Computed values

We ran DFT-LDA on monoclinic ordered SnSSe0.75Te0.25 [No. 6] (on the lattice of W4S4Se3Te) and found that its density of states within about 0.4 eV of the Fermi level is 0.456 states/eV per atom. We ran r²SCAN on HfVO4 [P21/c] and found that its density of states within about 0.4 eV of the Fermi level is 0.257 states/eV per atom, its spin polarisation near the Fermi level is 99.62 % and its largest spin moment on one atom is 0.828 μB. We ran GGA-PBE on orthorhombic Pd-Au compound PdAu [No. 74] (remark: doubtful) and found that its density of states within about 0.4 eV of the Fermi level is 0.677 states/eV per atom. When Mo3SnSe8 [P-6m2] (on the lattice of Mo3SnS8) is calculated with rev-vdW-DF2, the density of states within about 0.4 eV of the Fermi level is 0.226 states/eV per atom. We ran GGA-PBE on Lu2CoIn3 [P63/mmc] (no spin) and found that its density of states within about 0.4 eV of the Fermi level is 0.669 states/eV per atom. We ran GGA-PBE on orthorhombic Mn-Fe-Pt compound MnFePt2 [No. 47] and found that its density of states within about 0.4 eV of the Fermi level is 0.640 states/eV per atom and its largest spin moment on one atom is 3.574 μB. When orthorhombic ordered PbTe0.75S0.25 [No. 65] is calculated with GGA-PBE, the density of states within about 0.4 eV of the Fermi level is 0.298 states/eV per atom. We ran LAK on monoclinic platinum cobalt nickel silicide PtCo2NiSi8 [No. 12] and found that its density of states within about 0.4 eV of the Fermi level is 0.180 states/eV per atom. We ran GGA-PBE on monoclinic ordered NiGe0.5Si0.5 [No. 11] and found that its density of states within about 0.4 eV of the Fermi level is 0.284 states/eV per atom. We ran GGA-PBEsol on thiospinel Ir2CuS4 [No. 227] (-1.5% biaxial strain in the (001) plane) (remark: doubtful) and found that its density of states within about 0.4 eV of the Fermi level is 0.486 states/eV per atom. We ran GGA-PBEsol on orthorhombic Rh-Co compound RhCo11 [No. 25] (at 10 GPa) and found that its density of states within about 0.4 eV of the Fermi level is 1.088 states/eV per atom, its spin polarisation near the Fermi level is -23.80 % and its largest spin moment on one atom is 1.615 μB. We ran GGA-PBEsol on Mo6CaS8 [R-3] (+1.6% uniaxial strain along [0001], other dimensions held) (remark: doubtful) and found that its density of states within about 0.4 eV of the Fermi level is 0.461 states/eV per atom.